Computed values

Compound & Symmetry & Functional & Optical absorption edge at 1 μm⁻¹ (direct transitions only) [eV] & Calculated excess of the optical onset over the energy gap [eV] & Optical absorption edge at 10 μm⁻¹ (direct transitions only) [eV] & 589 nm absorption coefficient due to k-conserving transitions [per μm] & Photovoltaic efficiency limit of a 0.5 μm film from direct optical transitions [%] \\
\hline
tetragonal ordered Ba$_{0.8}$Sr$_{0.2}$F$_2$ & I4/m & r2SCAN shifted to the HSE06 gap & 8.89 & 0.14 & 9.47 & 0.00 & 0.0 \\
orthorhombic cobalt fluoride (CoF$_2$) & Pnma & r2SCAN+U shifted to the HSE06 gap & 5.42 & 0.30 & 7.03 & 0.00 & 0.0 \\
rhombohedral strontium palladium fluoride (SrPdF$_6$) & R$\bar{3}$ & r2SCAN shifted to the HSE06 gap & 4.45 & 0.09 & 4.74 & 0.00 & 0.0 \\
rhombohedral sodium rhodium tin oxide (Na$_3$Rh$_3$SnO$_8$) & R$\bar{3}$m & r2SCAN shifted to the HSE06 gap & 3.44 & 0.32 & 3.84 & 0.00 & 1.6 \\